Sr4Zn3Si in Pmm2, orthorhombic, neutral H interstitial (H_i), vs. pure elements, 32 atoms/cell | PET-OMat-S (machine-learned potential) | formation energy -0.52 eV
Ba2Cu2O3 in C2/m, (100) surface, 19.4 Å film | r2SCAN+D4 | surface energy 0.62 J/m²
Ti4In2C in I4_1/amd, tetragonal, (001) facet, film 19.1 angstroms in thickness | BLYP | calculated band gap 0.00 eV
La2OSe2 in Cmc2_1, orthorhombic, (110) facet, film 12.0 angstroms in thickness | DFT (PBEsol) | surface energy 0.92 J/m²
BaTiO3 in C2221, Bi substituting for Ba (site 1 of 2), 1 in 6 | vdW-DF-C09 (remark: doubtful: it includes the strain energy of another functional's geometry) | substitution energy 6.01 eV
FeGaGe in Fddd | HSE12s | calculated band gap 0.00 eV
InAl7P4As4 in Pm, neutral As interstitial, 32-atom cell | DFT (r2SCAN) | largest shift of a host atom 1.307 Å
CaRu2P2 in I4/mmm, neutral Ca vacancy, 25-atom cell | DFT (PBEsol) | density of states within about 0.4 eV of the Fermi level 0.383 states/eV per atom
RbLi2F3 in I4/mmm, tetragonal, (100) facet, film 5.8 angstroms in thickness | DFT (PBEsol) | surface energy 0.42 J/m²
MgRhZn in I4mm, Ag substituting for Mg, 1 in 9 | HISS | density of states within about 0.4 eV of the Fermi level 0.209 states/eV per atom
ZrPt4Pd in Cmcm, orthorhombic, (010) facet, film 17.8 angstroms in thickness | DFT (r2SCAN) | work function 4.71 eV
SrGeN2 in I-42d, tetragonal | DFT (PBEsol) | elastic Debye temperature 442.2 K
Ti3Ta2NbRu6 in P-3m1, W substituting for Ta, 1 in 8 | DFT (r2SCAN) | lattice constant a 4.398 Å | lattice constant c 10.79 Å | mean distance from the doped site to its 8 nearest neighbours 2.710 Å | change in volume per atom -0.212 %
cubic boron arsenide in F-43m, cubic, Ga-for-B substitution (Ga_B), 1 out of 16 | r2SCANh | calculated widest gap near the Fermi level 1.799 eV | calculated gap between filled and empty levels 1.799 eV [expt.: undoped BAs (cubic, F-43m): band gap 1.81 eV]
BaSr2O3 in Immm, orthorhombic, (100) facet, film 3.7 angstroms in thickness | HISS | ionization potential 4.28 eV
Nb3Ag2 in Fmmm | hybrid DFT (HSE06) | calculated band gap 0.00 eV
Ga2PAs in P21/m, (010) surface, 17.6 Å film | HSE12 (remark: doubtful: it includes the strain energy of another functional's geometry) | surface energy 0.83 J/m²
Pt2Ni3Cu in P4/mmm, tetragonal | PBEsol+DMFT | largest lasting moment of a d shell in the paramagnet 0.328 μB | largest instantaneous moment of a d shell 1.062 μB | mass enhancement of the quasiparticles 1.756
Sc4InGa2N7 in I4mm, tetragonal | DFT (r2SCAN) | lattice constant a 3.175 Å | lattice constant c 31.01 Å
U2N2Te in I4/mmm, tetragonal | DFT (r2SCAN) (remark: doubtful: it includes the strain energy of another functional's geometry) | formation energy -1.70 eV per atom
ZnTe (zinc telluride) in P4_2/mnm, tetragonal, (100) facet, film 18.5 angstroms in thickness | DFT (LDA) | ionization potential 5.51 eV [expt.: ZnTe (cubic): ionisation energy 5.76 eV (298 K, photoelectric threshold)]
CrRuIrGa in F-43m, cubic, (110) facet, film 6.3 angstroms in thickness | BEEF-vdW (remark: not the ground state) | work function 4.83 eV
SrPd4Si2 in P4_2/mnm, tetragonal, (001) facet, film 5.6 angstroms in thickness | PET-OMAD-S (machine-learned potential) | surface energy 1.45 J/m²
Pd2AuSnSb in P3m1, trigonal, neutral Au-on-Sb antisite defect (Au_Sb), cell size N_atoms = 30 | DFT (r2SCAN) | density of states within about 0.4 eV of the Fermi level 0.335 states/eV per atom